{"formula": "Au2HgSiS3Te", "sg": "Cm, monoclinic", "case": "under biaxial strain of +2.25% in the (001) plane, other dimensions fixed", "xc": "DFT (PBEsol)", "remark": "without LO-TO splitting", "highest Γ-point phonon frequency [cm⁻¹]": 488}
{"formula": "rock salt tin monophosphide", "xc": "DFT (PBEsol)", "volume per atom [A^3/atom]": 21}
{"formula": "LaPdZnSi2", "sg": "I-4m2, tetragonal", "xc": "DFT (PBEsol)", "single-crystal elastic constant C33 [GPa]": 200.6, "single-crystal elastic constant C44 [GPa]": 87.27, "Poisson's ratio from the Hill-averaged bulk and shear moduli": 0.255, "polycrystalline longitudinal sound velocity [km s⁻¹]": 5.547, "polycrystalline shear wave velocity [km s⁻¹]": 3.181, "Debye temperature from elastic wave velocities [K]": 403.7}
{"formula": "BaHfS3 (barium hafnium sulfide)", "sg": "R-3c, rhombohedral", "xc": "MACE-MPA-0 (machine-learned potential)", "lowest zone-center optical phonon frequency (negative if imaginary) [cm⁻¹]": 18.40}
{"formula": "HfCoP", "sg": "P-6m2, hexagonal", "xc": "HSE06 hybrid DFT", "volume per atom [A^3/atom]": 14}
{"formula": "La2C2P4ClF", "sg": "Pm", "xc": "HISS+SOC", "calculated energy gap [eV]": 0.6}
{"formula": "Ti2Ru3Al", "sg": "P4/mmm", "case": "+2.4% biaxial strain in the (001) plane", "xc": "AM05", "calculated energy gap [eV]": 0.0}
{"formula": "EuPdGe3", "sg": "I4mm, tetragonal", "xc": "r2SCAN meta-GGA", "remark": "doubtful", "near-Fermi-level density of states (DOS, window half-width ≈ 0.2 eV) [states/eV per atom]": 0.499, "spin polarisation near the Fermi level [%]": 28.86}
{"formula": "Sc3Ru2Ir", "sg": "P4/mmm, tetragonal", "case": "in the unit cell of Sc3Ru2Ni", "xc": "DFT (PBEsol)", "room-temperature resistivity [micro-ohm cm]": 6}
{"formula": "Cu3AsS4", "sg": "P-43m, cubic", "xc": "r2SCAN meta-GGA", "lattice parameter a [Å]": 5.261, "volumetric mass density [g cm⁻³]": 4.491, "average nearest-neighbor distance [Å]": 2.274, "average distance from S to its 4 nearest neighbors [Å]": 2.278, "experimental value": "Cu3AsS4 (enargite, Pmn21): density 4.45 g/cm³"}
{"formula": "LaTi2AlC", "sg": "P4/mmm, tetragonal", "xc": "HSE06 hybrid DFT", "lowest zone-center optical phonon frequency (negative if imaginary) [cm⁻¹]": -192.5}
{"formula": "Hf2Ta2CN", "sg": "Cmmm, orthorhombic", "xc": "PET-OMAD-S (machine-learned potential)", "remark": "without LO-TO splitting", "highest Γ-point phonon frequency [cm⁻¹]": 722}
{"formula": "half-Heusler VRuSb", "xc": "DFT (PBEsol)", "arithmetic mean of the Voigt and Reuss shear moduli [GPa]": 50.48, "isotropic Young's modulus in the Voigt–Reuss–Hill (VRH) scheme [GPa]": 138.4, "single-crystal elastic constant C11 [GPa]": 254.8, "single-crystal elastic constant C12 [GPa]": 141.8, "single-crystal elastic constant C44 [GPa]": 46.82}
{"formula": "MoO3 (molybdenum(VI) oxide)", "sg": "P6_3, hexagonal", "case": "-1.2% (10-10) biaxial strain", "xc": "DFT (PBEsol)", "remark": "without LO-TO splitting", "highest Γ-point phonon frequency [cm⁻¹]": 971, "experimental value": "unstrained MoO3 (Pnma): highest zone-centre phonon 1000 cm⁻¹ (298 K, b_u Mo-O1 stretch, infrared spectroscopy)"}
{"formula": "AlBN2", "sg": "Pm, monoclinic", "case": "+3.6% (100) biaxial strain", "xc": "r2SCAN+rVV10", "lattice parameter a [Å]": 3.131, "unit cell dimension b [Å]": 2.882, "lattice constant c [Å]": 4.587, "volumetric mass density [g cm⁻³]": 2.768, "average nearest-neighbor distance [Å]": 1.541, "shortest B–neighbor distance in the first coordination shell [Å]": 1.364}
{"formula": "LaZnPN", "sg": "R3m, rhombohedral", "xc": "HSEsol+SOC", "calculated energy gap [eV]": 0.0}